Computed values

formula  functional  Sn-Br bond length to the leaving ligand in the reactant [Å]  sum of Wiberg-Mayer bond orders to the leaving ligand  relaxed stretching force constant of the bond being broken [N/m]  net charge on the dissociating ligand in the undissociated reactant from Bader analysis [e]  ΔE_elec for dissociation into unrelaxed fragments [kJ mol⁻¹]
the gas-phase reaction SnMe3Br → SnMe3 + Br  PBE0-D3(BJ)  2.509  0.82  167  -0.59  385